Calculated properties

Formula, Space group, System, Method, Remark, Result, lab value
TlAt, Fm-3m, "(001) surface, 14.0 Å film", PBEsol+SOC, -, surface energy γ 0.10 J/m2, -
In2PtSc(100) surface, I4/mmm, 6.7 Å film, HSE06, -, electron work function 4.10 eV, -
PtIBrCl, C2, -, PBEsol, doubtful, reciprocal of the direction-averaged inverse hole effective mass 2.813 m_e, -
Cs2F6Mo, P-3m1, "neutral Cs vacancy, 27-atom cell, from the pure elements", vdW-DF2, doubtful: it includes the strain energy of another functional's geometry, formation energy E_f 4.51 eV, -
Ca3Ge2In3Ir, P-62m, -, PBEsol, without LO-TO splitting, maximum zone-center phonon frequency (no LO-TO splitting) 202 cm^-1, -
CuFePd3, C2/m, -, PBEsol, -, volume per atom 13.4 Å³/atom, -
tantalum disulfide (TaS2), R-3m, "O incorporated on the S sublattice, 12.5% O", rVV10, -, D(E) averaged from about 0.4 eV below to about 0.4 eV above E_F 0.489 states/eV per atom, -
LiMgPdSn, F-43m, "In incorporated on the Mg sublattice, 25% In", r2SCAN, -, D(E) averaged from about 0.4 eV below to about 0.4 eV above E_F 0.235 states/eV per atom, -
La2Sb2Y, P4/mbm, -, PET-OMat-S (machine-learned potential), -, polycrystalline shear modulus in the Voigt-Reuss-Hill approximation 33.16 GPa; VRH-averaged elastic modulus E 82.31 GPa; c11 88.19 GPa; c12 32.44 GPa; c13 36.22 GPa; c33 90.63 GPa, -
CaSiZn, P63/mmc, -, optB86b-vdW, -, D(E) averaged from about 0.2 eV below to about 0.2 eV above E_F 0.255 states/eV per atom, -
Au2BaCaMg, I-4m2, -, r2SCAN+SOC, -, D(E) averaged from about 0.4 eV below to about 0.4 eV above E_F 0.577 states/eV per atom, -
Fe2La2O3S2(100) surface, I4/mmm, 3.9 Å film, PBEsol, -, electron affinity 4.52 eV, -
AlBa2Pt2(11-20) surface, R-3m, 8.7 Å film, r2SCAN, -, D(E) averaged from about 0.2 eV below to about 0.2 eV above E_F 0.703 states/eV per atom, -
Mg2CuAl, P63/mmc, -, PET-OMat-S (machine-learned potential), -, volume per atom 17.5 Å³/atom, -
BN2Zr4, P21/m, -, PBEsol, doubtful: it relaxed to a cell whose proportions differ from the given one's by over 8%, D(E) averaged from about 0.4 eV below to about 0.4 eV above E_F 0.446 states/eV per atom, -
AlMoNbTi(110) surface, P4mm, 4.6 Å film, v2-sregTM, -, D(E) averaged from about 0.2 eV below to about 0.2 eV above E_F 1.279 states/eV per atom, -
ordered ZnS0.25Se0.75, P3m1, "neutral Cu in an interstitial position, 32-atom cell, from the pure elements", PBEsol, -, formation energy E_f 2.52 eV, -
SnGe4Se4Te, R3m, -, HSE06, -, unit-cell edge length a 4.031 Å; c-axis lattice parameter 53.44 Å; density 5.647 g cm⁻³; mean nearest-neighbour distance 2.714 Å; shortest nearest-neighbor distance 2.664 Å, -
LaMgSi2, I41/amd, "neutral Mg vacancy, 32-atom cell, from the pure elements", PET-MAD-S 1.6 (machine-learned potential), -, formation energy E_f 1.09 eV, -
F2O3Sr2Ti(100) surface, P4/nmm, 5.6 Å film, BEEF-vdW, -, ionization potential (IP) 5.74 eV, -
CaNb2Ru3, P4/mmm, "Mn incorporated on the Ru sublattice (14-fold site), 1 in 12", r2SCAN, -, unit-cell edge length a 3.179 Å; c-axis lattice parameter 10.14 Å; mean dopant-site bond length (CN = 14) 2.907 Å; relative change in volume per atom -0.830 %, -
Pt3CuAl2, P4/mmm, "neutral Cu-on-Al antisite, 24-atom cell, from the pure elements", MACE-MPA-0 (machine-learned potential), -, formation energy E_f 1.19 eV, -
C5Nb2Ta2Ti, R3m, "vanadium incorporated on the Nb sublattice (site 2 of 2), 1 in 8", r2SCAN, -, D(E) averaged from about 0.4 eV below to about 0.4 eV above E_F 0.330 states/eV per atom, -
indium (In), Im-3m, -, r2SCAN, doubtful, D(E) averaged from about 0.4 eV below to about 0.4 eV above E_F 0.547 states/eV per atom, -
HfZrO4, I41/a, -, r2SCAN, -, density 8.301 g cm⁻³; unit-cell edge length a 5.066 Å; c-axis lattice parameter 10.40 Å, -
ordered CdBe2Se2.5S0.5, P1, -, r2SCAN, -, computed electronic band gap 2.96 eV, -
double perovskite Ca2CoO6W, -, "neutral W vacancy, 40-atom cell", r2SCAN, -, mean outward relaxation of the nearest neighbours around the defect 0.324 Å; largest host-atom relaxation distance 0.386 Å, -
CaCu11Si, P-1, "neutral Cu vacancy (next to 1 Ca, 12 Cu and 1 Si), 26-atom cell, from the pure elements", PET-OMat-S (machine-learned potential), -, formation energy E_f 0.86 eV, -
4H-ZnS, P63mc, "Hg substituting for Zn (site 2 of 2), 1 in 16", HSE06, -, computed width of the largest electronic gap close to E_F 2.978 eV; computed E_gap (HOMO-LUMO) 2.978 eV, "undoped ZnS (4H, P63mc): band gap 3.85 eV"
MgTi4Rh5, P4/mmm, "(110) surface, 6.6 Å film", PBEsol, doubtful, D(E) averaged from about 0.2 eV below to about 0.2 eV above E_F 0.563 states/eV per atom, -
AgAuCl6Fr2, I4/mmm, -, HISS, -, average electron effective mass 0.98 m_e, -
BaSe2Te, P4mm, "Rb incorporated on the Ba sublattice, 1 in 8", HSE06, -, substitution energy 2.34 eV, -